Computed values

With hybrid DFT (HSE06), we obtain for a Ti atom occupying an In lattice site complexed with a N atom occupying an O lattice site in bixbyite In2O3 (space group Ia-3) (charge +3, spin 1/2, on the In site with 6 O at a mean 2.19 Å, about C1 symmetry, nucleus: In with 5 O at 2.11 to 2.18 Å, 2.63 Å from the atom with the most spin) a quadrupole coupling eQVzz/h of ¹¹⁵In of 288 MHz, a field-gradient asymmetry η of 0.19, a net spin on the atom (in its Voronoi cell) of 0.011 electrons, a net s spin on the atom (in its PAW sphere) of -0.001 electrons, a net p spin on the atom (in its PAW sphere) of 0.003 electrons and a net d spin on the atom (in its PAW sphere) of 0.005 electrons. With DD-PBE0 on HSE06 geometries, we obtain for a N atom occupying an O lattice site complexed with a N atom occupying an O lattice site in monoclinic InGaZnO4 (space group P2/m) (Ga and Zn ordered in rows, charge -1, spin 1/2, on the O site with 2 Ga and 2 Zn at a mean 2.03 Å and the O site with 2 Ga and 2 Zn at a mean 2.03 Å, about C1 symmetry, nucleus: In with 6 O at 2.15 to 2.22 Å, 3.23 Å from the atom with the most spin) a quadrupole coupling eQVzz/h of ¹¹⁵In of 153 MHz and a net spin on the atom (in its Voronoi cell) of -0.001 electrons.